Calculated properties

According to DFT-r2SCAN, an extra B atom in amorphous W2C (relaxed from the largest voids, mean over sites) (remark: a learned potential made the glass) has a Bader charge of B (at rest) of -0.19 e, a Bader volume of B (at rest) of 7.7 Å³, a magnetic moment of B (at rest) of 0 μB and a distance from B to its nearest atom (at rest) of 1.71 Å.

At the DFT-PBEsol level, Co substituting for Al at the Σ3 (111)[1-10] symmetric tilt grain boundary in CsCl-type IrAl (one solute atom per 0.62 nm²) (remark: not checked against measurements; the fracture surfaces are metastable) shows a Rice-Wang change in the work of separation per solute atom (negative if embrittling) (solute at its most stable site on either fracture surface) of -0.18 eV.

According to rev-vdW-DF2, C$_2$H$_5$ adsorbed on the MeCp-precovered Rh(111) surface (1.9 MeCp/nm²) (supercell area of 1.57 nm²) has a shortest bond from adsorbate C to surface Rh of 2.10 Å, a longest C-H bond length within the adsorbate of 1.11 Å and a C-C bond length within the adsorbate of 1.52 Å.

At the rev-vdW-DF2//r2SCAN+rVV10 level, the reaction O-H* + Sn(NMe2)4 → O-Sn(NMe2)3* + HNMe2 (first ligand exchange) on hydroxylated β-Ga2O3(010), with 5.8 terminal OH and 5.8 bridging OH per nm² (1.37 nm² cell) (remark: r2SCAN+rVV10 missed its lab check on barriers; a lower path may exist) shows an activation barrier (from the adsorbed state) of 0.18 eV, a transition-state energy (relative to the separated reactants) of -1.16 eV and a reverse barrier (from the adsorbed products) of 0.47 eV.

According to optB88-vdW on rev-vdW-DF2 geometries, an ordered monolayer of the alkene C8H8 (Si-H* + R-CH=CH2 → Si-CH2CH2R*, R = phenyl) on Si(110), with one H on each top Si atom (4.79 molecules per nm², 2 per cell) (remark: this kind of calculation missed its lab check; such changes were mostly too negative) has a change in work function on coating (the step in the vacuum level, with no band bending) of -0.57 eV.

At the DFT-r2SCAN level, the Mg–P complex (MgIn–PIn) in indium phosphide (charge -1, C1 symmetry, local vibrational mode: the 3rd highest of 14 found about its light atoms) (remark: further local modes may be missing) shows a share of the mode's kinetic energy (on the defect's Mg) of 0.43, a share of the mode's kinetic energy (on a P 2.51 Å from the defect's Mg, the higher in share of 2 such) of 0.27, a share of the mode's kinetic energy (on a P 2.51 Å from the defect's Mg, the lower in share of 2 such) of 0.19 and an angle of the motion from a ⟨110⟩ direction (for the defect's Mg) of 4 degrees.

According to PBEsol on HSE06 geometries, substitutional Os on the Zr site (OsZr) in m-zirconia (charge +1, spin 3/2, about C1 symmetry, nucleus: Zr with 7 O at 2.04 to 2.35 Å, 3.38 Å from the atom with the most spin) (remark: hardly checked against measurements for such a metal; the isotropic part lacks core polarization) has an axial ⁹¹Zr hyperfine coupling b (A∥ = a + 2b) of -0.76 MHz.

At the PBE0-D3(BJ) on r2SCAN+rVV10 geometries level, the reaction In-O + H2S → In-SH + H-O of one molecule with one In-O bond in InGaZnO$_4$ in non-crystalline form (for one 2.19 Å bond chosen as representative, with 6 O around the In under attack and 4 In around the leaving O, at 108°, 112° and 139° to the bond) (remark: a learned potential made the glass) shows a calculated gap of the cell at Γ (before the molecule comes) of 3.42 eV and a calculated gap of the cell at Γ (with the molecule beside it, before it reacts) of 2.95 eV.

At the DFT-PBEsol level, Ti-alloyed polar Pca2₁ Hf$_{0.25}$Zr$_{0.75}$O$_2$ with Ti on 6.25% of cation sites (no applied stress, one SQS realization with cell contents Zr$_{23}$Hf$_7$Ti$_2$O$_{64}$) (remark: not checked against measurements) shows a mean optical permittivity of 5.56.

At the ωB97M-V/SMD//B3LYP-D4 level, the cleavage of the In–O bond by H$_2$O$_2$ (O–O bond retained) in water for the InCl$_2$(H$_2$O)-OIn(OH)$_2$(H$_2$O) cluster model of In$_2$O$_3$ (3 additional explicit waters, etchant concentration 1 mol/L, via initial coordination of the entering group to the metal) (remark: this method missed its lab check; includes the metal's uptake of water; the metal may hold too few waters; forms with a further bridge, which can be much lower, were left out) shows an electronic energy of the product complex relative to the separated reactants of -100.4 kJ/mol.

At the r2SCAN on r2SCAN+rVV10 geometries level, a surface O atom (bonded to 3 Al, and to Ti of the adsorbate; 0.1 Å below the adsorbate-free surface's top heavy atom; one of 3 alike) beside intact adsorbed TiF4 on pristine (0001) facet of α-phase Al$_2$O$_3$ (0.73 nm⁻² coverage) (remark: partly dissociated, with a bond stretched by over 18%) shows a Bader charge of O (ground state) of -1.53 e and a Bader charge of O (with the core hole, counting its charge) of -0.92 e.

According to PBE0-D3(BJ)//ωB97X-D3(BJ), the product complex of the gas-phase ligand exchange ReF6 + AlH3 → ReHF5 + AlH2F (doublet) (remark: not checked against measurements; strong spin-orbit coupling is left out) has an enthalpy at 298 K relative to the separated reactants of -205.6 kJ/mol.

At the binary-encounter-Bethe (BEB) theory on Hartree-Fock orbitals with an ωB97M-V threshold level, gaseous Cu(nacnac)(N2) (name: (N,N'-dimethyl-2,4-pentanediiminato)(dinitrogen)copper) (remark: not checked against measurements) shows a total electron-impact ionization cross section at 50 eV of 23.6 Å², a total electron-impact ionization cross section at 70 eV of 25.8 Å², a total electron-impact ionization cross section at 100 eV of 25.9 Å², a total electron-impact ionization cross section at 200 eV of 21.8 Å², a total electron-impact ionization cross section at 500 eV of 13.6 Å² and a total electron-impact ionization cross section at 1000 eV of 8.49 Å².

According to rev-vdW-DF2, an ordered monolayer of the phosphonic acid C12H11O3P (R-PO(OH)2 → RPO3H* + H*, R = biphenyl-4-yl, H* on a surface anion) on bare GaN(10-10) (remark: not checked against measurements; a small difference, which magnifies errors; at one density or more, protons moved, so the layer isn't quite the equation's product) has a reaction energy per added molecule (on going from 2.43 to 3.04 per nm², negative if favourable) of -6.4 eV and a reaction energy per added molecule (on going from 3.04 to 4.06 per nm², negative if favourable) of -2.6 eV.

At the HSE06-D3(BJ)//r2SCAN+rVV10 level, the reaction Ga(en)* + 3 F* → Ga vacancy + GaF3(en)(g) (en = ethylenediamine) at a top Ga atom (originally bonded to 5 F) on GaF$_3$(01$\bar{1}$2) at its fivefold site (2.01 nm² supercell) (remark: not checked against measurements) shows a desorption energy of the etch product of 5.42 eV.

At the harmonic transition-state theory on optB88-vdW//rev-vdW-DF2 level, the reaction SiH3SiH2* → SiH3* + SiH2* on Ni-terminated δ-Ni2Si(100) (axes b < a < c) precovered with 13.4 Si per nm² (supercell area of 1.05 nm²) (remark: the same calculation in rev-vdW-DF2 missed its lab check on clean surfaces' barriers; the surface itself rearranges) shows a log10 of the forward rate constant in s⁻¹ (200 °C) of -3.6, a log10 of the forward rate constant in s⁻¹ (300 °C) of -0.8, a log10 of the forward rate constant in s⁻¹ (400 °C) of 1.2 and a log10 of the backward rate constant in s⁻¹ (300 °C, per site at unit coverages) of -2.9.

At the DD-PBE0 on r2SCAN geometries level, a single W atom inserted into the a-Si:H network at 10 at.% H (net charge +2, Fermi energy at midgap, cell average over ground-state sites) (remark: not checked against measurements; a learned potential made the glass; charge or spin leaves the guest in some cells; an electronic state is unsure) shows a solution energy (against a free W atom) of -7.07 eV.

According to HSE06 on r2SCAN geometries, an O atom (neighbours Ga at 1.84 Å (which has 3 O), Ga at 1.88 Å (4 O), Ga at 1.93 Å (5 O); 2.86 Å from the defect) at an O vacancy holding one H (charge 0; as H on metal; the missing O was bonded to 2 Ga and 1 Zn; nearest metals Ga at 1.8 Å, Zn at 2.0 Å, Ga at 2.4 Å, Ga at 2.6 Å and Zn at 3.2 Å) in amorphous Ga-Zn oxide (Ga:Zn = 2:1) (remark: a learned potential made the glass; it may ionize in a larger cell; this form is never the stable one in HSE06) has a net s spin on the atom (in its PAW sphere) of 0.005 electrons and a net p spin on the atom (in its PAW sphere) of 0.043 electrons.

According to transition-state theory on ωB97M-V//PBE0-D3(BJ), the gas-phase reaction Ir(iPr-amd)3 + H2O → Ir(OH)(iPr-amd)2 + HiPr-amd (iPr-amd: N,N'-diisopropylacetamidinato) (remark: not checked against measurements; the saddle lies below the separated products; the barrier from the reactants' complex may be much higher) has a log10 of the rate per molecule in s⁻¹ under 100 Pa of the co-reactant (200 °C) of -6.8, a log10 of the rate per molecule in s⁻¹ under 100 Pa of the co-reactant (300 °C) of -5.1 and a log10 of the rate per molecule in s⁻¹ under 100 Pa of the co-reactant (400 °C) of -3.9.

At the RPBE-D3(0) on r2SCAN+rVV10 geometries level, one Xe atom on free-standing monolayer h-BN with a 16-atom hole (four rings, fused as in pyrene) whose 10 rim atoms each carry one H (the defect, once relaxed, is different on its two sides, one of which is termed upper) (remark: r2SCAN+rVV10 missed its lab check on the few such cases measured; partly strain, at r2SCAN+rVV10's lattice constant; only a gas that has settled in a well meets a barrier) shows an energy relative to the free gas (at the transition state for passing through) of -0.116 eV.

According to B3LYP-D4/C-PCM, the first transition state in the aqueous cleavage of the Si-O bond of Si(OSiH3)2(OH)-OH (a cluster model of SiO2) by HF with HCl (3 further explicit waters, etchant at 1 mol/L, its parts already together, associative path; at this point: Si-F forms and 3 H transfers) has a Si-O distance (bond to the leaving group) of 1.770 Å, a magnitude of the imaginary frequency of 250 cm-1, a Si-F distance (forming bond) of 2.293 Å and an angle between the forming bond and the bond to the leaving group of 174 degrees.

According to optB88-vdW on rev-vdW-DF2 geometries, an ordered monolayer of the phosphonic acid C8H19O3P (R-PO(OH)2 → RPO3* + H2, R = octyl) on clean Al(111) single-crystal surface (molecular coverage 4.15 nm⁻², 2 per periodic cell) (remark: not checked against measurements; a thicker slab binds a little more weakly) has a reaction energy per molecule (from the uncoated surface and the gas, negative if favourable) of -4.26 eV.

According to DFT-HSE06, N substituting for O near the SiO$_2$/Al$_{0.25}$Ga$_{0.75}$N interfaces on both polar faces (amorphous SiO$_2$ on Al$_{0.25}$Ga$_{0.75}$N(000$\bar{1}$) (N face), interface no. 2, 5.5 Å from the interface into the SiO$_2$, site with 2 Si nearest neighbours) (remark: one site in one model; this method missed its lab check; includes rebonding) has a mass-weighted displacement ΔQ between the charge states (+1/0) of 13.7 amu^½ Å.

According to harmonic transition-state theory on RPBE//rev-vdW-DF2, the reaction Ru(Me-amd)2(CO)2* → Ru(CH3NC(CH3)NCH2)(Me-amd)(CO)2* + H* on Ru(0001) precovered with 23.9 B per nm² (1.59 nm² cell, Me-amd: N,N'-dimethylacetamidinate) (remark: the surface itself rearranges; the saddle has no imaginary mode on a rigid slab; the search may have missed a lower arrangement of the layer; may be too fast, as any rise to the separated fragments isn't counted) has a log10 of the forward rate constant in s⁻¹ (200 °C) of 2.3, a log10 of the forward rate constant in s⁻¹ (300 °C) of 4.0 and a log10 of the forward rate constant in s⁻¹ (400 °C) of 5.1.